First-principles data

We ran r²SCAN+rVV10 on CuFe(NO)(CN)<sub>5</sub> in I4mm and found that its density is 1.71 g/cm³, its energy above competing phases is 584 meV/atom and its cohesive energy is 5.31 eV/atom. Experimentally, Bi2MoO6 (koechlinite, Pca21) has a density of 8.281 g/cm³ (X-ray density). When Bi<sub>2</sub>MoO<sub>6</sub> in Cmce is calculated with r²SCAN+rVV10, the density is 8.55 g/cm³, the energy above competing phases is 53 meV/atom and the cohesive energy is 4.88 eV/atom. When ordered ZnGeSb<sub>1.875</sub>As<sub>0.125</sub> in C2 is calculated with HSE06, the density is 5.53 g/cm³ and the energy above competing phases is 25 meV/atom. Experimentally, BaClF (P4/nmm) has a density of 4.51 g/cm³ (tetragonal, 291 K). When matlockite-type barium chlorofluoride in P4/nmm is calculated with r²SCAN+rVV10, the density is 4.63 g/cm³, the energy above competing phases is -59 meV/atom and the cohesive energy is 5.18 eV/atom. When CuGaGeTe<sub>4</sub> in I-4 is calculated with r²SCAN+rVV10, the density is 5.87 g/cm³, the energy above competing phases is -6 meV/atom and the cohesive energy is 3.24 eV/atom. When Ni<sub>3</sub>ZnSi<sub>2</sub> in P1 is calculated with r2SCAN, the density is 7.30 g/cm³, the energy above competing phases is 16 meV/atom, the cohesive energy is 4.56 eV/atom and the states at Fermi level is 0.32 per eV per atom. When Na6Hf2O7 in P-1 is calculated with r²SCAN+rVV10, the density is 5.27 g/cm³, the energy above competing phases is 15 meV/atom and the cohesive energy is 5.24 eV/atom. When Mg<sub>15</sub>RuSi<sub>16</sub>O<sub>48</sub> in Cm is calculated with r2SCAN, the density is 4.25 g/cm³, the energy above competing phases is 275 meV/atom and the cohesive energy is 5.78 eV/atom.